β-Si3N4(0001) surface with 6.0 NH2 and 6.0 NH groups per nm², N atom (in C4H15HfN4; bonded to H, N and Hf; accepting an H bond from N) of the adsorbed product of the step N-Hf(NMe2)3* + N2H4 → N-Hf(NMe2)2(NHNH2)* + HNMe2 (earlier: Hf(NMe2)4 binds at N-H and loses NMe2 as HNMe2), adsorbate coverage of 0.67 per nm²; PBEsol ΔSCF on r2SCAN+rVV10 geometries (remark: not checked against measurements; the product may have lower forms); BE(N 1s) − BE(N 1s, N bonded to 2 H and N in N2H4 gas): -3.88 eV
hydroxylated m-ZrO2(-111) at a bridging OH coverage of 4.5 nm⁻², N atom (in C9H24HfN3; bonded to 2 C and Hf) of the adsorbed product of the step O-H* + Hf(NEtMe)4 → O-Hf(NEtMe)3* + HNEtMe, adsorbate coverage of 0.75 per nm²; r2SCAN ΔSCF on r2SCAN+rVV10 geometries (remark: not checked against measurements; the product may have lower forms); ΔBE(N 1s) relative to N bonded to 2 C and 1 Hf in Hf(NEtMe)4(g): -0.69 eV; initial-state contribution to the N 1s core-level shift relative to N bonded to 2 C and Hf in gas-phase Hf(NEtMe)4: 0.13 eV; ΔBE_final-state(N 1s) relative to N bonded to 2 C and Hf in TEMAHf(g): -0.82 eV